{"formula": "ordered Mg0.25Zn0.75Te", "sg": "No. 121", "xc": "HSEsol", "remark": "without LO-TO splitting", "top zone-centre optical mode [1/cm]": 264}
{"formula": "strontium palladium silicide (SrPd4Si2)", "sg": "No. 65", "case": "spin-orbit: if heavy", "xc": "phonons alone in r²SCAN, at 300 K", "phonon contribution to the electrical resistivity at 300 K at the r2SCAN level, with any spin-orbit coupling (SOC) correction included [uOhm cm]": 27.52, "conduction-electron mean free path at 300 K calculated with r2SCAN plus any correction for spin-orbit interaction [nm]": 6.2}
{"formula": "LaZnSbO", "sg": "No. 129", "xc": "r²SCAN", "formation energy from the elements [eV atom⁻¹]": -1.93}
{"formula": "Co2Ni4Cu", "sg": "R-3m", "xc": "GGA-PBEsol", "formation energy from the elements [eV atom⁻¹]": 0.01}
{"formula": "Cs2ZnI4", "sg": "Pnma", "xc": "r²SCAN", "computed energy gap [eV]": 3.86}
{"formula": "Ag2SnSeS2", "sg": "Cmc21", "case": "(100) surface", "xc": "r²SCAN+rVV10", "surface formation energy [J m-2]": 0.31}
{"formula": "hafnium zinc antimonide (Hf2ZnSb3)", "sg": "No. 115", "xc": "r²SCAN", "r2SCAN plasma frequency [eV]": 3.98, "r2SCAN resistivity of a square wire of width 8 nm at 300 K [uOhm cm]": 50.1, "phonon-limited resistivity at 77 K from the Ziman formula (r2SCAN) [uOhm cm]": 7.75, "electron transport lifetime τtr at 300 K (Drude model, r2SCAN) [fs]": 7.7, "temperature coefficient of the phonon-limited resistivity at 300 K [% per K]": 0.348, "ρ_max/ρ_min over crystal directions in r2SCAN": 2.93}
{"formula": "(0001)-oriented Sc8C3N surface", "sg": "No. 166", "xc": "r²SCAN", "surface formation energy [J m-2]": 1.31}
{"formula": "IrVO5", "sg": "C2/c", "xc": "r²SCANh", "average volume per atom [Å^3/atom]": 13.0}
{"formula": "calcium gadolinium oxide (CaGd4O7)", "sg": "No. 2", "xc": "Boltzmann equation in r²SCAN", "remark": "without scattering by spins", "ratio of largest to smallest principal lattice thermal conductivity at 300 K from the phonon Boltzmann equation at the r²SCAN level": 1.44, "r2SCAN BTE phonon thermal conductivity κph in the direction of poorest heat conduction at 300 K [W m⁻¹ K⁻¹]": 2.25, "average lattice thermal conductivity at 300 K (r2SCAN) [W m⁻¹ K⁻¹]": 2.7}
{"formula": "Sb4Te2Se", "sg": "R-3m", "xc": "r²SCAN+rVV10", "B0 [GPa]": 33}
{"formula": "ilmenite-type MgSnO3", "sg": "R-3", "xc": "r²SCANh", "static relative permittivity": 9.7, "experiment": "MgSnO3 (phase not stated): static permittivity 33 (ceramic, 293 K, at 1 MHz)"}